| Compound | Space group | System | Functional | Remark | Result |
|---|---|---|---|---|---|
| mitrofanovite Pt<sub>3</sub>Te<sub>4</sub> | - | point defect I<sub>Te</sub> (site 2 of 2), 1/16 substitution | r²SCAN | - | electronic density of states near the Fermi level (within about 0.4 eV) 0.324 states/eV per atom |
| IrCuAl2 | Cmme | Zn substituting for Al (14-fold site), 1 in 24 | r²SCAN | - | electronic density of states near the Fermi level (within about 0.4 eV) 0.055 states/eV per atom |
| VTa<sub>5</sub>C<sub>3</sub> | P3m1, No. 156 | neutral point defect Va<sub>V</sub>, supercell size: 36 atoms | r²SCAN | - | electronic density of states near the Fermi level (within about 0.4 eV) 0.345 states/eV per atom |
| Cu<sub>2</sub>La<sub>2</sub>O<sub>5</sub> | Pbam, No. 55 | point defect Pb<sub>Cu</sub>, 1/8 substitution | r²SCAN+SOC | - | electronic density of states near the Fermi level (within about 0.4 eV) 0.216 states/eV per atom |
| ZrMn6AlIn3Sn2 | P-6m2 | - | BEEF-vdW | - | electronic density of states near the Fermi level (within about 0.4 eV) 0.990 states/eV per atom; spin polarization near E<sub>F</sub> -34.53 %; largest atomic spin magnetic moment 2.881 Bohr magnetons |
| NbTmBa<sub>2</sub>O<sub>6</sub> | Fm-3m, No. 225 | point defect Cs<sub>Ba</sub>, 1/8 substitution | r²SCAN | doubtful: the cells may be in different spin or electronic states, so their differences needn't come from the stated change | electronic density of states near the Fermi level (within about 0.4 eV) 0.297 states/eV per atom |
| Au<sub>2</sub>Ca<sub>2</sub>Ba | Cmc2<sub>1</sub>, No. 36 | neutral point defect Va<sub>Ca</sub> (4-fold site), supercell size: 30 atoms | HSE06 | - | electronic density of states near the Fermi level (within about 0.4 eV) 0.599 states/eV per atom |
| Ca6Pd2Ge | P31m | - | PBEsol | - | electronic density of states near the Fermi level (within about 0.4 eV) 0.612 states/eV per atom |
| InZr<sub>3</sub> | P6<sub>3</sub>/mmc, No. 194 | - | r²SCAN+D3(BJ)-ATM | doubtful: the average over energy may be far from the value at the Fermi level itself, and can even change the other way | electronic density of states near the Fermi level (within about 0.4 eV) 0.866 states/eV per atom |
| PtTaS<sub>2</sub>Se<sub>2</sub> | P3m1, No. 156 | point defect Fe<sub>Ta</sub>, 1/4 substitution | LDA | - | electronic density of states near the Fermi level (within about 0.4 eV) 0.264 states/eV per atom |
| Rh<sub>9</sub>WSc<sub>2</sub> | P4/mmm, No. 123 | - | r²SCAN | - | electronic density of states near the Fermi level (within about 0.4 eV) 0.811 states/eV per atom |
| NiUAs<sub>2</sub> | P4/nmm, No. 129 | neutral point defect H<sub>i</sub>, supercell size: 32 atoms | PBEsol | - | electronic density of states near the Fermi level (within about 0.4 eV) 1.466 states/eV per atom; spin polarization near E<sub>F</sub> 2.31 %; net spin magnetic moment per cell 0.455 Bohr magnetons; largest atomic spin magnetic moment 1.504 Bohr magnetons |
| ordered HfS<sub>0.25</sub>SeTe<sub>0.75</sub> | P1, No. 1 | - | r²SCAN+D3(BJ) | - | electronic density of states near the Fermi level (within about 0.4 eV) 0.172 states/eV per atom |
| Pd<sub>9</sub>Nb<sub>2</sub>Sb | P4/mmm, No. 123 | - | r²SCAN | - | electronic density of states near the Fermi level (within about 0.4 eV) 0.642 states/eV per atom |
| Hf<sub>3</sub>S | I-4, No. 82 | - | HSE06 | - | electronic density of states near the Fermi level (within about 0.4 eV) 0.473 states/eV per atom |
| L12 PdCu3 | Pm-3m | - | r²SCAN+SOC | - | electronic density of states near the Fermi level (within about 0.4 eV) 0.355 states/eV per atom |